DFT results

hydroxylated α-cristobalite SiO<sub>2</sub>(101) with 4.9 single silanols per nm², reaction O-Cu(acac)* + N2H4 → O-Cu(NHNH2)* + Hacac (co-reactant's ligand exchange; following O-H* + Cu(acac)2 → O-Cu(acac)* + Hacac; the grafted Cu is bonded to one O of the surface), cell cross-section 1.63 nm² parallel to the surface; r2SCAN+rVV10; TS distance between the Cu and N atoms that become bonded: 1.85 Å; TS bond distance H-O, shorter of the two bonds formed in the reaction: 0.98 Å; TS bond distance H-O, longer of the two bonds formed in the reaction: 0.99 Å; R(N-H) in the transition-state geometry, bond broken: 1.89 Å; R(O-H) in the transition-state geometry, bond broken: 1.72 Å; TS bond length of the shorter of the two Cu–O bonds that are cleaved: 1.89 Å